Simulation summary

LDA on r2SCAN+rVV10 geometries run on free-standing (011) slab of polar orthorhombic (Pca21) HfO₂ with 8 cation layers, polar axis c, with 1 × (O²⁻ added on the positive face and O²⁻ taken off on the negative face) per 37 Å² cell (remark: not checked against measurements; includes the effect of the field from its faces' net charge; the bare film is only metastable; it may have no barrier to the lower form; only metastable) finished: energy of the modified slab minus that of the bare slab, per pair of charges added to the faces = 0.154 eV
r2SCAN on r2SCAN+rVV10 geometries run on a free-standing (011) film of 8 cation layers cut from polar orthorhombic (Pca21) Hf0.5Zr0.5O2, polar axis c, Hf and Zr in alternate planes, with 1 × (3 O replaced by 2 N) on each face per 37 Å² cell (remark: not checked against measurements; includes the effect of the field from its faces' net charge; the bare film is only metastable) finished: energy of the substituted film plus released H₂O minus that of the bare film plus consumed NH₃, per 3 O replaced by 2 N = 4.126 eV